half-Heusler LiGaSn (F-43m, No. 216), (111) face by DFT-r2SCAN -> γ_surf 0.82 J/m^2
K5In4I9 (I4/mmm, No. 139) by HSE06 with spin-orbit coupling -> calculated band-gap energy 1.95 eV
Mg6Cr2RhV9O24 (C2/m, No. 12), (011) face by DFT-r2SCAN (remark: on (011), next to Rh) -> r2SCAN CH4* dissociation barrier 0.22 eV, r²SCAN transition state energy for dissociative chemisorption of CH4 -0.35 eV, final-state energy for CH4 dissociation onto adjacent sites (r2SCAN) -0.73 eV
Li5Si2 (R-3m) by r2SCAN+rVV10 -> mean atomic volume 14.2 Å³ per atom
Pd3Se2 (R32, No. 155) by DFT-r2SCAN -> mean atomic volume 18.9 Å³ per atom
HfTa2Ga4 (I4/mmm, No. 139), (110) face by DFT-r2SCAN -> γ_surf 1.89 J/m^2
FeBAs (Cmcm, No. 63) by DFT-r2SCAN -> mean atomic volume 12.7 Å³ per atom
ZrCl4 (P2/c) by r2SCAN+rVV10 -> G 8 GPa, Young's modulus E 20 GPa